| crystal | space group | theory | magnetic moment per atom [μB/atom] |
|---|---|---|---|
| Co2NbO6 | P-31m, trigonal | DFT-r2SCAN | 0.11 |
| KNiBr3 | Pnma, orthorhombic | r2SCAN+rVV10 | 0.00 |
| Hg3ZnCl4 | P-1 | r2SCAN+D4 | 0.00 |
| Na4HgP2 | R-3m, rhombohedral | r2SCAN+rVV10 | 0.00 |
| Sc2MgZn2 | P4/mbm, tetragonal | DFT-PBE | 0.00 |
| Be2Ga2Te4Se | C2, monoclinic | DFT-r2SCAN | 0.00 |
| ScMoGe | I4/mmm | DFT-r2SCAN | 0.00 |
| KBaFe2O6 | P4/mmm, tetragonal | DFT-r2SCAN | 0.80 |
| Mg3Cd3Mn2Te8 | Pmn2_1, orthorhombic | r2SCAN+rVV10 | 0.00 |
| Rb3NiS3 | C2/m, monoclinic | DFT-r2SCAN | 0.00 |
| LuNiC2 | Amm2 | DFT-PBE | 0.00 |
| FePS4 | P21/m | r2SCAN+rVV10 | 0.50 |
| cubic perovskite RbSrCl3 | - | r2SCAN0 | 0.00 |
| Na2GeCl6 | Fm-3m, cubic | r2SCAN+rVV10 | 0.00 |
| (PH3S)(PH3Se) | R3m, rhombohedral | r2SCAN+D4 | 0.00 |
| NaZnAlAs2 | I-4m2, tetragonal | DFT-r2SCAN | 0.00 |
| CeNi4Si | Cmmm | DFT-r2SCAN | 0.00 |
| NiFeVO5 | C2/c, monoclinic | DFT-r2SCAN | 0.00 |
| LiFeO2 | Fd-3m | DFT-r2SCAN | 0.00 |
| Sr2BeCrN4 | Cmc2_1, orthorhombic | DFT-r2SCAN | 0.00 |
| CsWSbO6 | Ima2 | DFT-r2SCAN | 0.00 |
| CsRh3Se5 | C2/m, monoclinic | r2SCAN+rVV10 | 0.00 |
| monoclinic silver carbonate | - | optB86b-vdW | 0.00 |
| KNaV2O6 | C2/c, monoclinic | DFT-PBE | 0.00 |
| Pb2BiO4Cl | P4mm, tetragonal | HSE06+D3 | 0.00 |
| Mg9Tl2Pb2 | P4/mmm, tetragonal | DFT-r2SCAN | 0.00 |
| thallium tetrafluoroaluminate (TlAlF4) | C2/c, monoclinic | DFT (LDA) | 0.00 |
| NaMn2CuAs2 | Amm2 | DFT-r2SCAN | 0.00 |
| RbZn3Sb3 | Fmmm, orthorhombic | r2SCAN+rVV10 | 0.00 |
| CaV2O6 | C2/c | r2SCAN+rVV10 | 0.00 |
| CsFe2Cl7 | P21 | DFT-PBE | 0.00 |
| KCa2CuO2Cl3 | P4/nmm | DFT-r2SCAN | 0.00 |